Calculated properties

[DFT (PBEsol)] Cu [Fm-3m], random distribution of Ti on the Cu sublattice, 12.0 defects per 100 lattice sites: RMS atomic displacement from lattice sites = 0.07 Å, peak principal strain w.r.t. the perfect crystal of equal volume, any cell, error up to 2 percentage points = 0.4 %
[DFT (PBEsol)] Ru [P63/mmc], random distribution of Ge on the Ru sublattice, 12.0 defects per 100 lattice sites: RMS atomic displacement from lattice sites = 0.07 Å, peak principal strain w.r.t. the perfect crystal of equal volume, any cell, error up to 2 percentage points = 0.6 %
[DFT (PBEsol)] CoAl [Pm-3m], anti-site disordering, Bragg–Williams order parameter 0.00, with 1 for perfect order and 0 for complete disorder, initialized ferromagnetically (remark: the lattice partly rebuilt itself on relaxing; a cell changed shape, which a film might not allow): RMS atomic displacement from lattice sites = 0.46 Å, peak principal strain w.r.t. the perfect crystal of equal volume, any cell, error up to 2 percentage points = 10.9 %
[DFT (PBEsol)] Mo [Im-3m], random distribution of Ru on the Mo sublattice, 3.0 defects per 100 lattice sites: RMS atomic displacement from lattice sites = 0.02 Å, peak principal strain w.r.t. the perfect crystal of equal volume, any cell, error up to 2 percentage points = 0.2 %
[DFT (PBEsol)] Rh [Fm-3m], random distribution of Ga on the Rh sublattice, 12.0 defects per 100 lattice sites: RMS atomic displacement from lattice sites = 0.04 Å, peak principal strain w.r.t. the perfect crystal of equal volume, any cell, error up to 2 percentage points = 0.3 %
[DFT (PBEsol)] TiN [Fm-3m], random distribution of F on the N sublattice, concentration 6% on the nitrogen sublattice, 2.9 per 100 sites overall: RMS atomic displacement from lattice sites = 0.08 Å, peak principal strain w.r.t. the perfect crystal of equal volume, any cell, error up to 2 percentage points = 0.1 %
[DFT (PBEsol)] Al [Fm-3m], random distribution of Pt on the Al sublattice, 2.9 defects per 100 lattice sites: RMS atomic displacement from lattice sites = 0.05 Å, peak principal strain w.r.t. the perfect crystal of equal volume, any cell, error up to 2 percentage points = 0.9 %
[DFT (PBEsol)] ZrSi2 [Cmcm], random distribution of interstitial nitrogen, 5.9 defects per 100 lattice sites (remark: the interstitials may not be on their most stable site): RMS atomic displacement from lattice sites = 0.08 Å, peak principal strain w.r.t. the perfect crystal of equal volume, any cell, error up to 2 percentage points = 2.2 %, average number of silicon atoms coordinating an interstitial = 2, average number of zirconium atoms coordinating an interstitial = 2.1
[DFT (PBEsol)] NiSi2 [Fm-3m], randomly placed Cu atoms on Si sites, 2.9 per 100 lattice sites, or 4% of the Si sites: RMS atomic displacement from lattice sites = 0.07 Å, peak principal strain w.r.t. the perfect crystal of equal volume, any cell, error up to 2 percentage points = 0.4 %
[DFT (PBEsol)] TiSi2 [Fddd], randomly placed Ag atoms on Ti sites, 11.9 per 100 lattice sites, or 36% of the Ti sites: RMS atomic displacement from lattice sites = 0.22 Å, peak principal strain w.r.t. the perfect crystal of equal volume, any cell, error up to 2 percentage points = 1.8 %
[DFT (PBEsol)] CoSi2 [Fm-3m], random distribution of Ag on the Co sublattice, concentration 9% on the cobalt sublattice, 2.9 per 100 sites overall: RMS atomic displacement from lattice sites = 0.10 Å, peak principal strain w.r.t. the perfect crystal of equal volume, any cell, error up to 2 percentage points = 0.5 %
[DFT (PBEsol)] CoSi [P213], random distribution of interstitial carbon, defect-to-lattice-site ratio 12.0:100, initial spin moments aligned parallel (remark: the interstitials may not be on their most stable site; the lattice partly rebuilt itself on relaxing; a cell changed shape, which a film might not allow; not fully relaxed): RMS atomic displacement from lattice sites = 0.39 Å, peak principal strain w.r.t. the perfect crystal of equal volume, any cell, error up to 2 percentage points = 7.0 %, average number of silicon atoms coordinating an interstitial = 2.7, average number of cobalt atoms coordinating an interstitial = 3
[DFT (PBEsol)] ZrN [Fm-3m], randomly placed Cu atoms on Zr sites, 12.0 per 100 lattice sites, or 24% of the Zr sites (remark: the lattice partly rebuilt itself on relaxing; not fully relaxed): RMS atomic displacement from lattice sites = 0.43 Å, peak principal strain w.r.t. the perfect crystal of equal volume, any cell, error up to 2 percentage points = 0.6 %